Computed values

a shorted capacitor of tetragonal (P4mm) BaTiO3 (001) between RuO2-ended SrRuO3(001) electrodes, 17 cation planes thick, ending in BaO, cubic perovskite SrRuO3 strained to fit the film, abrupt single-domain model, with La in place of all the outermost cations at its top interface, polarized away from the top interface, reached by spontaneous reversal from the opposite polarity, planes counted from the interface that the polarization points away from | r2SCAN+rVV10 (remark: not checked against measurements) | cation ⟨q_Bader⟩ in cation layer 7: 1.56 e | cation ⟨q_Bader⟩ in cation layer 8: 2.29 e | cation ⟨q_Bader⟩ in cation layer 9: 1.56 e | cation ⟨q_Bader⟩ in cation layer 10: 2.29 e | cation ⟨q_Bader⟩ in cation layer 11: 1.56 e | cation ⟨q_Bader⟩ in cation layer 12: 2.29 e
shorted FeCAP made of (001)-oriented Pca21 HfO2 and (111)-oriented, niobium-terminated NbN electrodes, 8 cation planes thick, rock-salt NbN strained to fit the film, abrupt single-domain model, polarization counted from cubic fluorite, planes counted from the interface that the polarization points away from | r2SCAN+rVV10 (remark: not checked against measurements) | cation ⟨q_Bader⟩ in cation layer 7: 2.65 e | cation ⟨q_Bader⟩ in cation layer 8: 2.13 e
shorted SrMoO3(001)/PbTiO3(001)/SrMoO3(001) MFM stack (tetragonal P4mm ferroelectric, MoO2 electrode termination), 17 cation planes thick, ending in PbO, cubic perovskite SrMoO3 strained to fit the film, abrupt single-domain model, planes counted from the interface that the polarization points away from | r2SCAN+rVV10 (remark: not checked against measurements) | cation ⟨q_Bader⟩ in cation layer 7: 1.43 e | cation ⟨q_Bader⟩ in cation layer 8: 2.30 e | cation ⟨q_Bader⟩ in cation layer 9: 1.43 e | cation ⟨q_Bader⟩ in cation layer 10: 2.29 e | cation ⟨q_Bader⟩ in cation layer 11: 1.43 e | cation ⟨q_Bader⟩ in cation layer 12: 2.28 e
short-circuited Ru(0001)/wurtzite Al0.67Sc0.33N(0001)/Ru(0001) capacitor, 8 cation planes thick, ordered alloy with zigzag chains of the rarer cation, hcp Ru strained to fit the film, abrupt single-domain model, planes counted from the interface that the polarization points away from | r2SCAN+rVV10 (remark: not checked against measurements) | cation ⟨q_Bader⟩ in cation layer 7: 2.22 e | cation ⟨q_Bader⟩ in cation layer 8: 2.12 e
wurtzite-type Al0.67Sc0.33N(0001) capacitor with Si-terminated NiSi2(111) electrodes at zero bias, 8 cation planes thick, ordered alloy with zigzag chains of the rarer cation, fluorite-type NiSi2 strained to fit the film, abrupt single-domain model, polarized from bottom to top, with one N moved from the film's outermost layer into the electrode at the bottom interface, one per 83 Å², neutral cell, planes counted from the interface that the polarization points away from | r2SCAN+rVV10 (remark: not checked against measurements; an electrode reconstructed; the defect is spread over several sites) | cation ⟨q_Bader⟩ in cation layer 7: 2.23 e | cation ⟨q_Bader⟩ in cation layer 8: 2.15 e
Mo/o-Hf0.5Zr0.5O2/Mo stack in short circuit ((001)-oriented Pca2_1 film, (110)-oriented metal), 8 cation planes thick, ordered alloy, bcc Mo strained to fit the film, abrupt single-domain model, polarization counted from cubic fluorite, with W in place of all the outermost cations and 1 O added for each outermost cation at its top interface, polarized away from the top interface, planes counted from the interface that the polarization points away from | r2SCAN+rVV10 (remark: not checked against measurements; the film became distorted at an interface) | cation ⟨q_Bader⟩ in cation layer 7: 2.66 e | cation ⟨q_Bader⟩ in cation layer 8: 2.30 e
short-circuited Pt(001)/PbTiO3(001)/Pt(001) capacitor with a tetragonal P4mm film, 17 cation planes thick, ending in TiO2, fcc Pt strained to fit the film, abrupt single-domain model, planes counted from the interface that the polarization points away from | r2SCAN+rVV10 (remark: not checked against measurements) | cation ⟨q_Bader⟩ in cation layer 7: 2.29 e | cation ⟨q_Bader⟩ in cation layer 8: 1.43 e | cation ⟨q_Bader⟩ in cation layer 9: 2.29 e | cation ⟨q_Bader⟩ in cation layer 10: 1.43 e | cation ⟨q_Bader⟩ in cation layer 11: 2.29 e | cation ⟨q_Bader⟩ in cation layer 12: 1.43 e
Rh/o-Hf0.5Zr0.5O2/Rh stack in short circuit ((001)-oriented Pca2_1 film, (110)-oriented metal), 8 cation planes thick, ordered alloy, fcc Rh strained to fit the film, abrupt single-domain model, polarization counted from cubic fluorite, planes counted from the interface that the polarization points away from | r2SCAN+rVV10 (remark: not checked against measurements) | cation ⟨q_Bader⟩ in cation layer 7: 2.67 e | cation ⟨q_Bader⟩ in cation layer 8: 2.44 e
t-BaTiO3(001) (space group P4mm) between Ir-terminated IrAl(001) electrodes in short circuit, 17 cation planes thick, ending in TiO2, CsCl-type IrAl strained to fit the film, abrupt single-domain model, planes counted from the interface that the polarization points away from | r2SCAN+rVV10 (remark: not checked against measurements; the electrode is strained by up to 6.2%) | cation ⟨q_Bader⟩ in cation layer 7: 2.29 e | cation ⟨q_Bader⟩ in cation layer 8: 1.56 e | cation ⟨q_Bader⟩ in cation layer 9: 2.30 e | cation ⟨q_Bader⟩ in cation layer 10: 1.56 e | cation ⟨q_Bader⟩ in cation layer 11: 2.30 e | cation ⟨q_Bader⟩ in cation layer 12: 1.56 e
t-KNbO3(001) (space group P4mm) between Rh-terminated RhAl(001) electrodes in short circuit, 17 cation planes thick, ending in KO, CsCl-type RhAl strained to fit the film, abrupt single-domain model, planes counted from the interface that the polarization points away from | r2SCAN+rVV10 (remark: not checked against measurements; the electrode is strained by up to 5.6%) | cation ⟨q_Bader⟩ in cation layer 7: 0.83 e | cation ⟨q_Bader⟩ in cation layer 8: 2.86 e | cation ⟨q_Bader⟩ in cation layer 9: 0.83 e | cation ⟨q_Bader⟩ in cation layer 10: 2.87 e | cation ⟨q_Bader⟩ in cation layer 11: 0.83 e | cation ⟨q_Bader⟩ in cation layer 12: 2.86 e
short-circuited Al(001)/PbZr0.5Ti0.5O3(001)/Al(001) capacitor with a tetragonal P4mm film, 17 cation planes thick, ending in (Zr,Ti)O2, ordered alloy, fcc Al strained to fit the film, abrupt single-domain model, planes counted from the interface that the polarization points away from | r2SCAN+rVV10 (remark: not checked against measurements) | cation ⟨q_Bader⟩ in cation layer 7: 2.45 e | cation ⟨q_Bader⟩ in cation layer 8: 1.40 e | cation ⟨q_Bader⟩ in cation layer 9: 2.45 e | cation ⟨q_Bader⟩ in cation layer 10: 1.40 e | cation ⟨q_Bader⟩ in cation layer 11: 2.45 e | cation ⟨q_Bader⟩ in cation layer 12: 1.40 e
a shorted capacitor of polar (Pca21) Hf0.5Zr0.5O2 (001) between W(110) electrodes, 8 cation planes thick, ordered alloy, at +2% biaxial strain, bcc W strained to fit the film, abrupt single-domain model, polarization counted from cubic fluorite, planes counted from the interface that the polarization points away from | r2SCAN+rVV10 (remark: not checked against measurements) | cation ⟨q_Bader⟩ in cation layer 7: 2.66 e | cation ⟨q_Bader⟩ in cation layer 8: 2.29 e
shorted SrRuO3(001)/PbTiO3(001)/SrRuO3(001) MFM stack (tetragonal P4mm ferroelectric, RuO2 electrode termination), 21 cation planes thick, ending in PbO, cubic perovskite SrRuO3 strained to fit the film, abrupt single-domain model, planes counted from the interface that the polarization points away from | r2SCAN+rVV10 (remark: not checked against measurements) | cation ⟨q_Bader⟩ in cation layer 7: 1.43 e | cation ⟨q_Bader⟩ in cation layer 8: 2.30 e | cation ⟨q_Bader⟩ in cation layer 9: 1.43 e | cation ⟨q_Bader⟩ in cation layer 10: 2.30 e | cation ⟨q_Bader⟩ in cation layer 11: 1.43 e | cation ⟨q_Bader⟩ in cation layer 12: 2.30 e
Pt/o-HfO2/Pt stack in short circuit ((001)-oriented Pca2_1 film, (111)-oriented metal), 8 cation planes thick, fcc Pt strained to fit the film, abrupt single-domain model, polarization counted from cubic fluorite, planes counted from the interface that the polarization points away from | r2SCAN+rVV10 (remark: not checked against measurements; the electrode is strained by up to 6.2%; an electrode reconstructed) | cation ⟨q_Bader⟩ in cation layer 7: 2.66 e | cation ⟨q_Bader⟩ in cation layer 8: 2.49 e
CoAl(110)/Pca2_1-Hf0.5Zr0.5O2(001)/CoAl(110) heterostructure under short-circuit boundary conditions, 8 cation planes thick, ordered alloy, CsCl-type CoAl strained to fit the film, abrupt single-domain model, polarization counted from cubic fluorite, polarized from bottom to top, with one O moved from the film's outermost layer into the electrode at the bottom interface, one per 79 Å², neutral cell, planes counted from the interface that the polarization points away from | r2SCAN+rVV10 (remark: not checked against measurements; the electrode is strained by up to 6.9%) | cation ⟨q_Bader⟩ in cation layer 7: 2.67 e | cation ⟨q_Bader⟩ in cation layer 8: 2.38 e
Rh/o-ZrO2/Rh stack in short circuit ((001)-oriented Pca2_1 film, (111)-oriented metal), 8 cation planes thick, fcc Rh strained to fit the film, abrupt single-domain model, polarization counted from cubic fluorite, planes counted from the interface that the polarization points away from | r2SCAN+rVV10 (remark: not checked against measurements) | cation ⟨q_Bader⟩ in cation layer 7: 2.68 e | cation ⟨q_Bader⟩ in cation layer 8: 2.45 e